Simulation summary

[WC] sodium barium lanthanum bromide (NaBaLaBr6) (P3, no. 143): energy of formation = -2.14 eV per atom
[DFT-r2SCAN] YGeBi (Cmcm, no. 63): lowest optical phonon at the zone centre (negative if imaginary) = 56.72 cm⁻¹
[DFT-PBEsol] L12 ZnPt3 (Pm-3m, no. 221), lattice fixed to that of CoPt3 (remark: doubtful): density of states within about 0.2 eV of the Fermi level = 0.837 states/eV per atom, mean Fermi velocity = 4.322 10⁵ m/s
[DFT-r2SCAN] Pt-Ga-Al compound Pt2Ga2Al (P-3m1, no. 164), lattice fixed to that of Ni2Ga2Al: mean distance to the nearest neighbour = 2.359 Å, mean distance from the Pt site to its 11 nearest neighbours = 2.549 Å